Simulation summary

Task: estimate the DFT (PBEsol) result for Zr₅CuBi₃ [P6₃/mcm] (partner: MgO(001)).
Answer: interfacial adhesion work W_adh with MgO(001) (GGA-PBEsol) 0.58 J m-2, ratio of work of adhesion to work of cohesion for the interface with MgO(001) (DFT-PBEsol) 0.25 and γ_int with MgO(001) (PBEsol) 1.62 J m-2